First-principles data

compound & space group & system & functional & remark & result \\
\hline
ordered Cd$_{0.25}$Zn$_{0.75}$Se$_{0.75}$Te$_{0.25}$ & No. 25 & under uniaxial strain of -1.2% in the [010] direction & PBEsol & without LO-TO splitting & highest phonon wavenumber at q = 0 (without LO–TO splitting) 222 cm^-1 \\
CdK$_{2}$F$_{6}$ & No. 225 & - & PBEsol & - & minimum optical phonon frequency ω$_{min}$ at the Γ point (imaginary modes negative) 16.64 cm^-1 \\